CHCHCCCHCHC(ads) → CCHCHCC(ads) + C2H2(ads) on Ir(100) was studied in harmonic transition-state theory on r2SCAN+rVV10//rev-vdW-DF2 (remark: the same calculation in rev-vdW-DF2 missed its lab check on barriers), where its log10 of the forward rate constant in s⁻¹ (200 °C) equals -1.1, its log10 of the forward rate constant in s⁻¹ (300 °C) equals 1.4, its log10 of the forward rate constant in s⁻¹ (400 °C) equals 3.2 and its log10 of the backward rate constant in s⁻¹ (300 °C, per site at unit coverages) equals -0.5. MoCl5* → MoCl4* + Cl* on Mo(321) already carrying 7.2 × 10¹⁴ CO/cm² (A = 1.11 nm²) was studied in harmonic transition-state theory on r2SCAN+rVV10//rev-vdW-DF2 (remark: the same calculation in rev-vdW-DF2 missed its lab check on clean surfaces' barriers; the layer rearranges into a higher form than its reference, and a lower one may exist; it may split as it lands; may be too fast, as any rise to the separated fragments isn't counted), where its log10 of the forward rate constant in s⁻¹ (200 °C) equals 12.1, its log10 of the forward rate constant in s⁻¹ (300 °C) equals 12.2 and its log10 of the forward rate constant in s⁻¹ (400 °C) equals 12.3. Within harmonic transition-state theory on RPBE//rev-vdW-DF2, the reaction Ru(MeCp)2* + O* → Ru(cyclo[C(CH2)CHCHCHCH])(MeCp)* + OH* on Ru(0001) precovered with 7.5 O per nm² (1.59 nm² cell) (remark: may be too fast, as any rise to the separated fragments isn't counted) is found to have a log10 of the forward rate constant in s⁻¹ (200 °C, per site at unit coverages) of 0.5, a log10 of the forward rate constant in s⁻¹ (300 °C, per site at unit coverages) of 2.8 and a log10 of the forward rate constant in s⁻¹ (400 °C, per site at unit coverages) of 4.4. Within harmonic transition-state theory on r2SCAN+rVV10//rev-vdW-DF2, the reaction Al(CH3)3* → Al(CH3)2* + CH3* on Rh(211) precovered with 1.7 hfac per nm² (1.78 nm² cell, hfac: hexafluoroacetylacetonate) (remark: the same calculation in rev-vdW-DF2 missed its lab check on clean surfaces' barriers; the layer rearranges into a higher form than its reference, and a lower one may exist; an adsorbed state may be short-lived; it may split as it lands; the layer has a lower arrangement that the search missed; the search may have missed a lower arrangement of the layer; the slab's lower magnetic state isn't used; may be too fast, as any rise to the separated fragments isn't counted) is found to have a log10 of the forward rate constant in s⁻¹ (200 °C) of 6.4, a log10 of the forward rate constant in s⁻¹ (300 °C) of 7.6 and a log10 of the forward rate constant in s⁻¹ (400 °C) of 8.5. Within harmonic transition-state theory on RPBE//rev-vdW-DF2, the reaction Al(N(CH3)2)2* + ZrBr4* → Al(N(CH3)2)2Br* + ZrBr3* on Al-terminated D023-ZrAl3(110) is found to have a log10 of the forward rate constant in s⁻¹ (200 °C, per site at unit coverages) of 5.6, a log10 of the forward rate constant in s⁻¹ (300 °C, per site at unit coverages) of 6.9, a log10 of the forward rate constant in s⁻¹ (400 °C, per site at unit coverages) of 7.7 and a log10 of the backward rate constant in s⁻¹ (300 °C, per site at unit coverages) of 10.6. Within harmonic transition-state theory on RPBE//rev-vdW-DF2, Al–CH3CH(CH2)CH3 bond cleavage in Al(CH3CH(CH2)CH3)(EtCp)*, giving Al(EtCp)* and CH3CH(CH2)CH3*, on Al/Ru-terminated RuAl(110) (remark: an adsorbate's ring lies on the surface, and has nearly left its metal) is found to have a log10 of the forward rate constant in s⁻¹ (200 °C) of 5.4, a log10 of the forward rate constant in s⁻¹ (300 °C) of 6.6 and a log10 of the forward rate constant in s⁻¹ (400 °C) of 7.4. dissociation of adsorbed SiH3Cl into SiH2Cl* and H* on Si-terminated MoSi2(112) (tetragonal phase) bearing 4.0 N(CH3)2 per nm² (A = 1.24 nm²) was studied in harmonic transition-state theory on rev-vdW-DF2 (remark: this method missed its lab check on clean surfaces' barriers), where its log10 of the forward rate constant in s⁻¹ (200 °C) equals 4.3, its log10 of the forward rate constant in s⁻¹ (300 °C) equals 5.5, its log10 of the forward rate constant in s⁻¹ (400 °C) equals 6.4, its log10 of the backward rate constant in s⁻¹ (300 °C, per site at unit coverages) equals 2.5 and its log10 of the reaction probability per collision from the gas (300 °C, if the layer doesn't block it) equals -7.4. Within harmonic transition-state theory on RPBE//rev-vdW-DF2, the reaction acac* → CH3C(O)CHC(CH2)O* + H* on Al-terminated NiAl(100) (acac: acetylacetonate) is found to have a log10 of the forward rate constant in s⁻¹ (200 °C) of 6.5, a log10 of the forward rate constant in s⁻¹ (300 °C) of 7.6, a log10 of the forward rate constant in s⁻¹ (400 °C) of 8.4 and a log10 of the backward rate constant in s⁻¹ (300 °C, per site at unit coverages) of 0.1. Within harmonic transition-state theory on optB88-vdW//rev-vdW-DF2, the reaction Hf(CH3)2(Cp)* → Hf(CH3)2* + (Cp)* on Hf/N-terminated HfN(100) (remark: the same calculation in rev-vdW-DF2 missed its lab check on barriers; a much lower path may exist; no saddle, and the path may rise further) is found to have a log10 of the forward rate constant in s⁻¹ (200 °C) of -6.7, a log10 of the forward rate constant in s⁻¹ (300 °C) of -3.1, a log10 of the forward rate constant in s⁻¹ (400 °C) of -0.7 and a log10 of the backward rate constant in s⁻¹ (300 °C, per site at unit coverages) of -0.4. Within harmonic transition-state theory on r2SCAN+rVV10//rev-vdW-DF2, SiClCH2CHCH2* → SiCH2CHCH2* + Cl* on Co/Si-terminated CoSi2(110) (remark: the same calculation in rev-vdW-DF2 missed its lab check on barriers; the surface itself rearranges) is found to have a log10 of the forward rate constant in s⁻¹ (200 °C) of 6.5, a log10 of the forward rate constant in s⁻¹ (300 °C) of 7.8 and a log10 of the forward rate constant in s⁻¹ (400 °C) of 8.7. Within harmonic transition-state theory on optB88-vdW//rev-vdW-DF2, the reaction CCHCHCHO* + O* → CCHCHCO* + OH* on Pt(111) (remark: the same calculation in rev-vdW-DF2 missed its lab check on barriers) is found to have a log10 of the forward rate constant in s⁻¹ (200 °C, per site at unit coverages) of 1.9, a log10 of the forward rate constant in s⁻¹ (300 °C, per site at unit coverages) of 3.8, a log10 of the forward rate constant in s⁻¹ (400 °C, per site at unit coverages) of 5.2 and a log10 of the backward rate constant in s⁻¹ (300 °C, per site at unit coverages) of -1.8.